Calculated properties

| Compound | System | Method | Remark | Result |
|---|---|---|---|---|
| reaction SiH2I2* → SiHI2* + H* on Si-terminated tetragonal MoSi2(112) precovered with 3.6 (Cp) per nm² | in-plane cell area 1.65 nm² | harmonic transition-state theory on RPBE//rev-vdW-DF2 | the layer rearranges into a higher form than its reference, and a lower one may exist; the search may have missed a lower arrangement of the layer; the barrier may be too low, as DFT didn't follow the whole path; the reactant is unbound in this method, so this means little | log10 of the forward rate constant in s⁻¹ (200 °C) -8.6; log10 of the forward rate constant in s⁻¹ (300 °C) -5.0; log10 of the forward rate constant in s⁻¹ (400 °C) -2.4 |
| elementary step HCOOH* → CHOH* + O* on PF3-covered Ir(111) with 2.9 preadsorbed PF3 per nm² | in-plane cell area 1.03 nm² | harmonic transition-state theory on rev-vdW-DF2 | this method missed its lab check on clean surfaces' barriers | log10 of the forward rate constant in s⁻¹ (200 °C) 1.8; log10 of the forward rate constant in s⁻¹ (300 °C) 3.6; log10 of the forward rate constant in s⁻¹ (400 °C) 4.9; log10 of the backward rate constant in s⁻¹ (300 °C, per site at unit coverages) 5.8 |
| decomposition of adsorbed Mo(PF2)(PF3)3 to adsorbed Mo(PF2)(PF3)2 and adsorbed PF3 on the Mo(110) surface | - | harmonic transition-state theory on r2SCAN+rVV10//rev-vdW-DF2 | the same calculation in rev-vdW-DF2 missed its lab check on barriers; no saddle, as the path falls straight to the products | log10 of the forward rate constant in s⁻¹ (200 °C) 10.8; log10 of the forward rate constant in s⁻¹ (300 °C) 11.3; log10 of the forward rate constant in s⁻¹ (400 °C) 11.6; log10 of the backward rate constant in s⁻¹ (300 °C, per site at unit coverages) 8.1 |
| elementary step NH3* → NH2* + H* on the Rh(111) surface precovered by 2.5 Me-amd nm⁻² | 1.57 nm² cell, Me-amd: N,N'-dimethylacetamidinate | harmonic transition-state theory on RPBE//rev-vdW-DF2 | - | log10 of the forward rate constant in s⁻¹ (200 °C) 2.8; log10 of the forward rate constant in s⁻¹ (300 °C) 4.7; log10 of the forward rate constant in s⁻¹ (400 °C) 6.1; log10 of the backward rate constant in s⁻¹ (300 °C, per site at unit coverages) 4.0; log10 of the reaction probability per collision from the gas (300 °C, if the layer doesn't block it) -11.6 |
| elementary step Hf(NH)Cl2* → Hf(NH)Cl* + Cl* at the Hf/N-terminated (100) surface of HfN | - | harmonic transition-state theory on rev-vdW-DF2 | this method missed its lab check on barriers | log10 of the forward rate constant in s⁻¹ (200 °C) 7.5; log10 of the forward rate constant in s⁻¹ (300 °C) 8.4; log10 of the forward rate constant in s⁻¹ (400 °C) 9.0; log10 of the backward rate constant in s⁻¹ (300 °C, per site at unit coverages) 7.6 |
| reaction Ni(acac)2* → Ni(CH3C(O)CC(CH3)O)(acac)* + H* on Al/Ni-terminated NiAl(110) precovered with 4.9 C2H5 per nm² | 1.64 nm² cell, acac: acetylacetonate | harmonic transition-state theory on optB88-vdW//rev-vdW-DF2 | the same calculation in rev-vdW-DF2 missed its lab check on clean surfaces' barriers; may be too fast, as any rise to the separated fragments isn't counted | log10 of the forward rate constant in s⁻¹ (200 °C) -12.0; log10 of the forward rate constant in s⁻¹ (300 °C) -8.2; log10 of the forward rate constant in s⁻¹ (400 °C) -5.4; log10 of the reaction probability per collision from the gas (300 °C, if the layer doesn't block it) -17.4 |
| the reaction HCOOH* → CHOH* + O* on Ru(0001) precovered with 1.3 dmpd per nm² | 1.59 nm² cell, dmpd: 2,4-dimethylpentadienyl | harmonic transition-state theory on r2SCAN+rVV10//rev-vdW-DF2 | the same calculation in rev-vdW-DF2 missed its lab check on clean surfaces' barriers | log10 of the forward rate constant in s⁻¹ (200 °C) 5.9; log10 of the forward rate constant in s⁻¹ (300 °C) 7.0; log10 of the forward rate constant in s⁻¹ (400 °C) 7.8 |
| the reaction Al(acac)I* → Al(acac)* + I* on Al-terminated Ni2Al3(10-11) | acac: acetylacetonate | harmonic transition-state theory on optB88-vdW//rev-vdW-DF2 | the same calculation in rev-vdW-DF2 missed its lab check on barriers; the saddle is mainly another motion than the bond's breaking | log10 of the forward rate constant in s⁻¹ (200 °C) 6.6; log10 of the forward rate constant in s⁻¹ (300 °C) 7.7; log10 of the forward rate constant in s⁻¹ (400 °C) 8.5; log10 of the backward rate constant in s⁻¹ (300 °C, per site at unit coverages) 7.7 |
| Si3H8* → SiH3SiHSiH3* + H* on the Si-terminated CoSi2(111) surface with 3.4 acac/nm² preadsorbed | 1.49 nm² cell, acac: acetylacetonate | harmonic transition-state theory on r2SCAN+rVV10//rev-vdW-DF2 | the same calculation in rev-vdW-DF2 missed its lab check on clean surfaces' barriers; the layer has a lower arrangement that the search missed; the barrier may be too high, as the path starts above the reactants' lowest state; the surface itself rearranges; the layer rearranges into a higher form than its reference, and a lower one may exist; the barrier may be too low, as DFT didn't follow the whole path | log10 of the forward rate constant in s⁻¹ (200 °C) 13.0; log10 of the forward rate constant in s⁻¹ (300 °C) 13.0; log10 of the forward rate constant in s⁻¹ (400 °C) 12.8; log10 of the reaction probability per collision from the gas (300 °C, if the layer doesn't block it) -0.8 |
| Si2H6* → SiH3SiH2* + H* on Si-terminated IrSi(011) (b < a < c) with 7.6 Si nm⁻² preadsorbed | in-plane cell area 1.57 nm² | harmonic transition-state theory on rev-vdW-DF2 | this method missed its lab check on clean surfaces' barriers | log10 of the forward rate constant in s⁻¹ (200 °C) 10.5; log10 of the forward rate constant in s⁻¹ (300 °C) 10.7; log10 of the forward rate constant in s⁻¹ (400 °C) 10.8; log10 of the backward rate constant in s⁻¹ (300 °C, per site at unit coverages) 2.8; log10 of the reaction probability per collision from the gas (300 °C) -1.1 |
| the reaction AlH(CH3)I* → AlHI* + CH3* on Al/Cu-terminated η2-CuAl(001) (axes b < c < a) | - | harmonic transition-state theory on rev-vdW-DF2 | this method missed its lab check on barriers | log10 of the forward rate constant in s⁻¹ (200 °C) 4.1; log10 of the forward rate constant in s⁻¹ (300 °C) 5.5; log10 of the forward rate constant in s⁻¹ (400 °C) 6.6; log10 of the backward rate constant in s⁻¹ (300 °C, per site at unit coverages) 6.5; log10 of the reaction probability per collision from the gas (300 °C) 0.0 |
| the reaction H2O* + F* → HF* + OH* on Al/Cu-terminated θ-CuAl2(101) | - | harmonic transition-state theory on rev-vdW-DF2 | this method missed its lab check on barriers; a lower minimum lies just before the saddle | log10 of the forward rate constant in s⁻¹ (200 °C, per site at unit coverages) 6.4; log10 of the forward rate constant in s⁻¹ (300 °C, per site at unit coverages) 7.7; log10 of the forward rate constant in s⁻¹ (400 °C, per site at unit coverages) 8.7 |
| reaction Sc(N(CH3)2)2* → Sc(CH3NCH2)(N(CH3)2)* + H* on Sc/Si-terminated ScSi(010) (axes c < a < b) | - | harmonic transition-state theory on r2SCAN+rVV10//rev-vdW-DF2 | the same calculation in rev-vdW-DF2 missed its lab check on barriers; the barrier may be too low, as DFT didn't follow the whole path | log10 of the forward rate constant in s⁻¹ (200 °C) 7.3; log10 of the forward rate constant in s⁻¹ (300 °C) 8.3; log10 of the forward rate constant in s⁻¹ (400 °C) 9.0; log10 of the backward rate constant in s⁻¹ (300 °C, per site at unit coverages) 2.1 |
| reaction Sc(Me-amd)Cp2* → Sc(Me-amd)(Cp)* + (Cp)* on Al/Sc-terminated Al3Sc(111) precovered with 2.5 CH3CH(CH2)CH3 per nm² | 2.03 nm² cell, Me-amd: N,N'-dimethylacetamidinate | harmonic transition-state theory on RPBE//rev-vdW-DF2 | the barrier may be far too high, as the path may not begin at the reactant's lowest pose; the barrier may be far too high, as the top wasn't joined to the reactant; no saddle, as the path falls straight to the products; may be too fast, as any rise to the separated fragments isn't counted; the reactant is unbound in this method, so this means little | log10 of the forward rate constant in s⁻¹ (200 °C) -7.4; log10 of the forward rate constant in s⁻¹ (300 °C) -3.9; log10 of the forward rate constant in s⁻¹ (400 °C) -1.5 |
| reaction AlH3(N(CH3)3)* → AlH3* + N(CH3)3* on Al/Rh-terminated RhAl(110) precovered with 15.8 Rh per nm² | in-plane cell area 1.01 nm² | harmonic transition-state theory on optB88-vdW//rev-vdW-DF2 | the same calculation in rev-vdW-DF2 missed its lab check on clean surfaces' barriers; an adsorbed state may be short-lived; it may split as it lands; only an estimate, as no saddle converged; may be too fast, as any rise to the separated fragments isn't counted | log10 of the forward rate constant in s⁻¹ (200 °C) -4.4; log10 of the forward rate constant in s⁻¹ (300 °C) -1.3; log10 of the forward rate constant in s⁻¹ (400 °C) 0.8 |
| the reaction Ni(CO)4* → Ni(CO)3* + CO* on Ni-terminated δ-Ni2Si(100) (axes b < a < c) precovered with 22.9 Ni per nm² | 1.05 nm² cell | harmonic transition-state theory on RPBE//rev-vdW-DF2 | it may split as it lands; may be too fast, as any rise to the separated fragments isn't counted | log10 of the forward rate constant in s⁻¹ (200 °C) 12.6; log10 of the forward rate constant in s⁻¹ (300 °C) 12.6; log10 of the forward rate constant in s⁻¹ (400 °C) 12.6 |
| reaction Ru(EtCp)2* → Ru(EtCp)* + (EtCp)* on Al-terminated RuAl(100) precovered with 6.2 CH3 per nm² | in-plane cell area 1.61 nm² | harmonic transition-state theory on rev-vdW-DF2 | this method missed its lab check on clean surfaces' barriers; only an estimate, as no saddle converged; may be too fast, as any rise to the separated fragments isn't counted | log10 of the forward rate constant in s⁻¹ (200 °C) -16.2; log10 of the forward rate constant in s⁻¹ (300 °C) -11.2; log10 of the forward rate constant in s⁻¹ (400 °C) -7.7; log10 of the reaction probability per collision from the gas (300 °C, if the layer doesn't block it) -23.2 |